DFT results

PET-OMAD-S+D3(BJ) (machine-learned potential) gives gallium aluminum phosphide (GaAl2P3) (Imm2) an E_f of -0.46 eV/atom.
r2SCAN predicts that barium strontium zirconium oxide (BaSrZr2O6) (P4/mmm) (remark: doubtful: it includes the strain energy of another functional's geometry) has an E_f of -3.61 eV/atom.
PW91 gives indium gallium aluminum phosphide (InGa2Al3P6) (Cm) (remark: doubtful: it includes the strain energy of another functional's geometry) an E_f of -0.51 eV/atom.
PBEsol predicts that GePbSi2C3Sn (Cm) has an E_f of 0.62 eV/atom.
PET-OMat-S (machine-learned potential) predicts that RuIr (R-3m) has an E_f of 0.01 eV/atom.
PBE+D3(BJ) predicts that SbNbN2Cl2 (R3m) has an E_f of -0.65 eV/atom.
RPBE gives anatase HfO2 (remark: doubtful: it includes the strain energy of another functional's geometry) an E_f of -3.28 eV/atom. As measured, HfO2 (monoclinic, P21/c) has a formation enthalpy of -1144.7 kJ/mol (298 K).
revTPSS gives Hf2Ti4SiGeO16 (I222) (remark: doubtful: it includes the strain energy of another functional's geometry) an E_f of -2.87 eV/atom.
LAK predicts that Li12Cl9IBr2 (C2/m) (remark: doubtful: it includes the strain energy of another functional's geometry) has an E_f of -2.00 eV/atom.
optB88-vdW gives PtCuAl4 (R-3m) (remark: doubtful: it includes the strain energy of another functional's geometry) an E_f of -0.60 eV/atom.
PET-OMAD-S (machine-learned potential) gives the Li-Ag-Sn compound Li3Ag3Sn2 (Pmmm) an E_f of -0.27 eV/atom.
PBE predicts that yttrium scandium indium nitride (Y2Sc3InN6) (Cm) (remark: doubtful: it includes the strain energy of another functional's geometry) has an E_f of -1.42 eV/atom.
PBE predicts that Cd4H5F3 (P-43m) (remark: doubtful: it includes the strain energy of another functional's geometry) has an E_f of -0.47 eV/atom.
r2SCAN predicts that a sheet of hafnium zirconium titanium sulfide (Hf2ZrTiS8) has an E_f of -1.72 eV/atom.
PET-OMat-S (machine-learned potential) predicts that manganese iron germanide (MnFeGe2) (P21) has an E_f of -0.12 eV/atom.
optB88-vdW predicts that W2S3Se (Pmc21) (remark: doubtful: it includes the strain energy of another functional's geometry) has an E_f of -0.88 eV/atom.
LDA predicts that Ti3CuAl2 (P2/m) (remark: doubtful: it includes the strain energy of another functional's geometry) has an E_f of -0.28 eV/atom.
r2SCAN predicts that Hf4C3N (Pm-3m) (remark: doubtful: it includes the strain energy of another functional's geometry) has an E_f of -1.44 eV/atom.
vdW-DF-C09 gives magnesium zinc oxide (MgZnO2) (P4/mmm) an E_f of -2.29 eV/atom.
r2SCAN+rVV10 gives LuTaS2Se2 (Pm) an E_f of -1.46 eV/atom.
PBEsol predicts that magnesium cadmium zinc sulfide (Mg2CdZnS4) (Pm) has an E_f of -1.05 eV/atom.
PBEsol predicts that the Hf-Zr-Ni-Al compound HfZr2Ni3Al3 (Amm2) has an E_f of -0.66 eV/atom.
LDA predicts that yttrium aluminum nitride (YAlN2) (R3m) (remark: doubtful: it includes the strain energy of another functional's geometry) has an E_f of -1.51 eV/atom.
PET-MAD-S 1.6 (machine-learned potential) gives Cd3ZnSe2Te2 (Cmm2) an E_f of -0.67 eV/atom.